At the HSE06 hybrid DFT level, an O vacancy (charge +1; the missing O was bonded to 1 In and 2 Zn; nearest metals Zn at 1.7 Å, In at 2.2 Å, Zn at 2.3 Å, Zn at 3.7 Å and In at 4.0 Å) in low-density amorphous InGaZnO4 (5.24 g/cm³) (remark: not checked against measurements; a learned potential made the glass) shows an excess energy over the mean of the next higher and next lower charge states (positive means never the ground state) of 1.44 eV.